Simulation summary

Calculations on the elementary step CH3OH* → CH2OH* + H* on EtCp-covered Rh(211) (1.7 EtCp nm⁻²) (1.78 nm² cell) with r²SCAN+rVV10//rev-vdW-DF2 (remark: the same calculation in rev-vdW-DF2 missed its lab check on clean surfaces' barriers; the slab's lower magnetic state isn't used) yield an activation barrier relative to the adsorbed reactant of 0.50 eV and a reverse barrier referenced to the products adsorbed separately of 0.87 eV.
Calculations on a Ga atom (bonded to 4 O; 3.50 Å from the defect) at an O vacancy holding one H (charge -1; as H on metal; the missing O was bonded to 1 In and 2 Ga; nearest metals Ga at 1.7 Å, Ga at 2.1 Å, Ga at 2.5 Å, In at 3.2 Å and In at 3.4 Å) in amorphous In-Ga-Zn oxide (In:Ga:Zn = 1:2:1) with DFT-r2SCAN (remark: not checked against measurements; a learned potential made the glass; metals trap two of the electrons, and in HSE06 such forms are almost never as stable as charge +1; includes a lasting rearrangement of the glass; without the cell's charged background, about 0.2 eV higher per unit of positive charge; with the core hole its sign may differ) yield an initial-state Ga 1s core-level shift (CLS) from the mean Ga binding energy in the defect-free film of 0.23 eV and a Ga 1s binding energy shift in the initial-state approximation, relative to the same atom without the defect of 0.01 eV.
With PBEsol ΔSCF on r²SCAN+rVV10 geometries, we obtain for a Si atom (in Cl3Si; bonded to 3 Cl, and to Ge of the surface) of reacted SiCl4 (split into Cl3Si (on Ge) and Cl (on Si)) on clean p(2×2)-reconstructed Si0.5Ge0.5(100) surface with asymmetric dimers (coverage 0.82 per nm²) (remark: its lab check passed, but had no case like this; one random arrangement of the alloy; other products may be lower) a Si 2p3/2 BE (vs. E_vac of the adsorbate-free surface, one-point calibration to experiment) of 107.08 eV and a Si 2p3/2 core-level shift with respect to the substrate line of 2.79 eV.
With HSE06 on r²SCAN geometries, we obtain for an O atom (bonded to 1 Ga and 2 Zn; 3.99 Å from the defect) at interstitial H (charge +1; as a hydroxyl; nearest metals Zn at 2.4 Å, Zn at 2.4 Å, Zn at 2.6 Å, Ga at 2.8 Å and Zn at 2.8 Å) in amorphous In-Ga-Zn-O (In:Ga:Zn = 1:3:6) (remark: such values missed their lab check; a learned potential made the glass; includes a lasting rearrangement of the glass; the sign means little, as η is near 1) an oxygen-17 quadrupolar coupling C_Q of 4.52 MHz.
Calculations on Fe on Mg's site in MgZnSe2 in P-4m2 (an ordered alloy, in the growth that favours it most, with chemical potentials relative to the elements of -0.36 eV for Fe and -2.52 eV for Mg) with r²SCAN+rVV10 with HSE06 band edges (remark: not checked against measurements) yield a defect formation energy at the valence band maximum (q = +1) of -0.84 eV, a defect formation energy at the valence band maximum (q = 0) of 0.23 eV, a defect formation energy at the valence band maximum (q = -1) of 3.12 eV and a defect formation enthalpy with the Fermi energy at midgap of 0.23 eV.
With PBEsol on HSE06 geometries, we obtain for the Si_{Al}–Y_{Al} complex in wurtzite aluminum nitride (charge 0, spin 1/2, about C1 symmetry, nucleus: Al with 4 N at 1.88 to 1.90 Å, 3.12 Å from the atom with the most spin) an aluminum-27 nuclear quadrupole coupling eQV_zz/h of -2.39 MHz and a Voronoi atomic spin population ρ of 0.019 electrons.
With r²SCAN+rVV10, we obtain for substitutionally doped 2H-WSe2 (P63/mmc, Re on W, site fraction 12.5%, N_Re = 2.0×10²¹ cm⁻³) (bulk layered crystal, periodic array of neutral dopants, at the undoped r2SCAN+rVV10 lattice, a competing form, site symmetry -6m2) (remark: not checked against measurements) a relative energy versus the ground-state form with site point symmetry mm2 of 0.10 eV, a mean radius R_1 of the first coordination shell of Re of 2.515 angstrom and a Re off-centering distance of 0.00 angstrom.
With r²SCAN+rVV10 on rescaled PBEsol geometries, we obtain for the crystal surface cut parallel to the (11 -1 1) plane of cobalt (Co) in Fm-3m (unreconstructed, vicinal to (100)) (remark: not checked against measurements) a surface formation energy of 2.92 J m⁻².
Calculations on a Ni_{Zr} center in m-zirconium dioxide (charge -1, spin 1/2, about C1 symmetry, nucleus: O with 3 Zr at 2.13 to 2.39 Å and 1 Ni at 2.19 Å, 2.19 Å from the atom with the most spin) with PBEsol on HSE06 geometries yield a ¹⁷O Fermi contact term of -9.03 MHz, a ¹⁷O anisotropic HFCC A_aniso (A∥ = A_iso + 2A_aniso) of -1.69 MHz, a ¹⁷O quadrupole coupling constant of -3.09 MHz and a Voronoi atomic spin population ρ of 0.004 electrons.
With PBEsol on r²SCAN geometries, we obtain for an added Pd atom in a-Cu50Zr50 (relaxed from the largest voids, mean over sites) (remark: the same calculation in r2SCAN missed its lab check; a learned potential made the glass; other atoms move most in some hops; single hops understate the barrier to diffusion) a smallest single-jump activation barrier of 0.67 eV.
Calculations on the reaction TiCpCl3* + SiI3* → TiCpCl2* + SiClI3* on Si/Ti-terminated Ti5Si3(0001) with harmonic transition-state theory on rev-vdW-DF2 (remark: this method missed its lab check on barriers; the program warned about an electronic state; the path may rise further; a much lower path may exist; only an estimate, as no saddle converged; further bonds break past the saddle) yield a log10(k_f/s⁻¹) at 200 °C, per site at unit coverages of -7.4, a log10(k_f/s⁻¹) at 300 °C, per site at unit coverages of -3.9 and a log10(k_f/s⁻¹) at 400 °C, per site at unit coverages of -1.4.
Calculations on a C atom (in a molecule with no bond to the surface; bonded to 3 H and N; C-N 1.45 Å; one of 7 alike) of intact adsorbed Sn(NMe2)4 on (101)-oriented α-cristobalite SiO2 with surface concentrations of 2.4 × 10¹⁴ OSi(CH3)3/cm² and 2.4 × 10¹⁴ OH/cm² (coverage 0.61 per nm²) with r²SCAN ΔSCF on r²SCAN+rVV10 geometries (remark: its lab check passed, but had no case like this; one of several forms of this termination; at best metastable, as a reacted form is lower) yield a C 1s BE (vs. E_vac of the adsorbate-free surface, one-point calibration to experiment) of 290.47 eV.
Calculations on the band of the bend of CH bonded to two C and Ru (mixed with the C-C stretch of CH bonded to two C and Ru; the 2nd highest in wavenumber of 4 such; 2 modes per cell) at the reacting site after the step N-H* + RuCp2 → N-Ru(C5H5)* + CpH on β-Si3N4(0001) with 6.0 NH2/nm² and 6.0 NH/nm² (1.5 nm² cell) with r²SCAN+rVV10 (remark: such values missed their lab check in r2SCAN+rVV10; the product may have lower forms) yield a harmonic wavenumber of the lowest mode in the band of 1055 cm^-1 and a highest harmonic frequency in the band of 1066 cm^-1.
Calculations on an O atom (neighbours Ga at 1.84 Å (which has 4 O), Ga at 1.87 Å (4 O), In at 2.15 Å (5 O)) in amorphous In-Ga-Zn-O (In:Ga:Zn = 1:3:2) (defect-free, quenched sample 6, 1 eV broadening, energy scale calibrated to ZnO's measured peak) with r²SCAN with a full core hole (remark: such values missed their lab check; a learned potential made the glass) yield an onset energy of the oxygen K-edge NEXAFS spectrum at the 0.25 Mb level of 532.79 eV, a center of gravity of the O K-edge absorption from 528 to 548 eV of 538.60 eV, an oxygen K-edge absorption peak energy (1st of 2 peaks) of 534.3 eV and an energy of the 2nd of 2 maxima in the oxygen K-edge X-ray absorption spectrum of 536.7 eV.
With DD-PBE0 on HSE06 geometries, we obtain for Si on Al's site next to a vacancy of O in θ-Al2O3 in C2/m (charge 0, spin 1/2, on the Al site with 4 O at a mean 1.77 Å and the O site with 3 Al at a mean 1.79 Å, about C1 symmetry, nucleus: Al with 3 O at 1.81 to 1.87 Å and 1 Si at 2.45 Å, 2.99 Å from the atom with the most spin) (remark: the isotropic part lacks core polarization) a ²⁷Al Fermi contact coupling A_iso of 47.9 MHz and a ²⁷Al dipolar hyperfine coupling b (A_∥ = a_iso + 2b) of 17.8 MHz.
Calculations on Re on Mg's site in MgO in Fm-3m (in its lowest form at each charge) with DFT-HSE06 (remark: the supercell may bias an open shell's anisotropy; not checked against measurements) yield a lower bound over defect orientations of the formation energy change per unit tensile biaxial strain in the (001) plane, defect charge 0 of -58 meV/%, an upper bound over defect orientations of the formation energy change per unit tensile biaxial strain in the (001) plane, defect charge 0 of -26 meV/%, a minimum ∂E_form/∂ε over orientations, uniaxial tension along [110] with lateral relaxation, charge state 0 of -27 meV/% and a dE_f/dε for uniaxial stress ∥ [110] (ε > 0 in tension, q = 0, max. over orientations) of -12 meV/%.
Calculations on the fourth first-order saddle point for rupture of the Si-O bond of the SiF3-OSi(OH)3 cluster (a model of SiO2) by H3PO4 in aqueous solution (4 further explicit waters, etchant at 1 mol/L, associative path; at this point: H transfer) with B3LYP-D4/C-PCM yield a distance between the central Si and the leaving O of 1.973 angstrom and a magnitude of the imaginary vibrational frequency of 268 cm^-1.
With ωB97M-V/SMD//B3LYP-D4, we obtain for H2O attack on the Si–Si bond of the silicon model cluster SiF3–SiF3 in aqueous solution (3 further explicit waters, in pure water, associative path) (remark: this method missed its lab check; in ωB97M-V/SMD it lies below a neighboring minimum, so is no barrier from that side) a free energy of the H-transfer transition state TS4 relative to the isolated reactants at 25 °C of -3.4 kJ/mol.
With DFT-HSE06, we obtain for near-interfacial V_O in an amorphous La2O3/SiO2 bilayer, both layers amorphous (1.2 Å into the amorphous SiO2 from interface 1, total charge +1, reaction: Si-H-Si → Si-Si + H on a nearby anion) (remark: one path at one site in one model; the products have a lower arrangement; not checked against measurements) a reverse barrier of 1.92 eV and an E_FS − E_IS of 0.10 eV.
With optB88-vdW on rev-vdW-DF2 geometries, we obtain for an ordered monolayer of the thiol C7H8S (R-SH → RS* + ½ H2, R = benzyl) on bare NiAl(110) (4.33 molecules per nm², 2 per cell) (remark: this kind of calculation missed its lab check; such changes were mostly too negative; noisy by about 0.05 eV) a WF shift vs. uncoated substrate of -1.33 eV.
Calculations on [As(C4H2O6)(OH)3]²⁻ in aqueous solution (octahedral, singlet, ligand bound by 2 alcohol O and 1 carboxyl O; ligand, in any protonation state: L-tartrate) with B3LYP-D4/C-PCM with no outer waters yield a max. harmonic vib. freq. of 3774 cm^-1.
Calculations on a Zr atom (bonded to 6 O at 2.08 to 2.25 Å and 1 N at 2.72 Å; 1.9 Å from the defect's centre; 2.7 Å into the amorphous ZrO2 from the electrode's outer plane) at an O vacancy (2.0 Å into the amorphous ZrO2 from the electrode's outer plane) in a stack of metal-insulator-metal stack (amorphous ZrO2, TiN(001) electrodes, O excess of 5.2 atoms/nm²) with PBEsol ΔSCF on r²SCAN geometries (remark: atoms' shifts narrowly missed their lab check; one small model of the interface; includes a wider rearrangement of the stack; atoms move off their sites; the defect has rebonded away from its first site; a final state screened by an electron from the metal, up to 1 eV under the poorly screened one; the oxide's binding energies are probably too high) yield a ΔE_B(Zr 3d) relative to ZrF4 vapor (solid referred to the Fermi level, vapor to the vacuum level) of -8.94 eV.
Calculations on a C atom (in C2H6Al; bonded to 3 H and Al) of reacted AlHMe2 (split into C2H6Al (on Si and Ti) and H (on Si and Ti)) on bare C54-TiSi2(001) (coverage 0.64 per nm²) with RPBE ΔSCF on r²SCAN+rVV10 geometries (remark: its lab check passed, but had no case like this; the thin slab distorts; the surface is metastable, as it has a lower form; other products may be lower) yield a BE(C 1s) relative to the Fermi edge with single-line experimental calibration of 284.13 eV.
With RPBE//rev-vdW-DF2, we obtain for the elementary step SiH2Cl2* → SiH2Cl* + Cl* on the Cl-precovered (8.9 per nm²) Si-terminated Mo3Si(110) surface (1.35 nm² cell) (remark: the layer rearranges into a higher form than its reference, and a lower one may exist; DFT didn't follow the whole path) a reverse barrier referenced to the products adsorbed separately of 0.90 eV and an apparent activation energy relative to the gas-phase reactant of 4.42 eV.